Calculated properties

[r2SCAN] Sn4GeSi3 (space group No. 25): calculated bandgap energy = 0.00 eV
[PBEsol] SnSi3Ge6 (space group No. 8), pressurized to 2 GPa: lowest optical-branch frequency at the BZ center (negative for an imaginary mode) = 59.24 cm-1
[PBEsol+D3(BJ)-ATM] Al3GaPAsSb2 (space group No. 38): calculated bandgap energy = 0.31 eV
[PBEsol] YScIn (space group No. 129): bulk modulus = 62 GPa